First-principles data

formula	symmetry	system	method	remark	surface energy σ [J m⁻²]
Tl₃TaO₄(0 1 1) slab	#44	-	r2SCAN	perhaps lowered by a distortion	0.42
Zr₃Zn₃C(1 1 0) slab	#227	-	r2SCAN	-	1.98
CaGeSe2	Pm	(010) surface	r2SCAN	-	0.46
In₂AlN₃(0 1 0) slab	#8	-	r2SCAN	-	1.52
InV₂O₅(1 0 0) slab	#63	-	r2SCAN	-	1.08
YScSiO₅(1 0 1̄) slab	#15	-	r2SCAN	-	1.17
L10-ordered MnGa(1 1 0) slab	-	-	r2SCAN	-	1.31
KLaSe₂(0001) slab	#166	-	r2SCAN	-	0.45
Ti₇Ni₆(011̄5) slab	#166	-	r2SCAN	-	2.23
TaMo(0 1 0) slab	#65	-	r2SCAN	-	2.72
CuMg₂InSe₄(1 0 2) slab	#121	-	r2SCAN	-	0.50
Er₃RuC₄(0 0 1) slab	#71	-	r2SCAN	-	1.72
Zr₃SiO₈(1 1 2) slab	#121	-	r²SCAN+rVV10	-	1.77
Ni₂Si₃(101̄1) slab	#194	ISPIN = 1	r2SCAN	-	1.75
GeSi₂S₆(1 1 1̄) slab	#15	-	r2SCAN	-	0.17
KSbS₂(0 2 1) slab	#14	-	r²SCAN+rVV10	-	0.31